Simulation summary

Q: What does r²SCAN+rVV10 give for the band of the Si-O stretch of OH bonded to Si (mixed with the motion of the slab's own bonds; bend of OH bonded to Si; 5 modes per cell) at the reacting site before the step O-Ru(C5H5)* + HCOOH → O-Ru(O2CH)* + CpH (earlier: RuCp2 binds at O-H and loses Cp as CpH) on α-cristobalite SiO₂(101) surface with 4.9 single silanol groups per nm² (1.6 nm² supercell) (remark: such values missed their lab check in r2SCAN+rVV10)?
A: The harmonic wavenumber of the band's lowest mode is 892 cm-1, the harmonic wavenumber of the band's highest mode is 954 cm-1, the harmonic wavenumber (as seen by a field normal to the surface) is 925 cm-1 and the harmonic wavenumber (as seen by a field parallel to the surface) is 916 cm-1.

Task: estimate the r²SCAN+rVV10 result for the band of the Si-N stretch of NH2 bonded to Si (4 modes per cell) on Si(100)-(2×1), with one NH2 and one H on each dimer, and every NH2 on the same side of the row (1.2 nm² cell).
Answer: harmonic wavenumber of the band's lowest mode 794 cm-1 and harmonic wavenumber of the band's highest mode 816 cm-1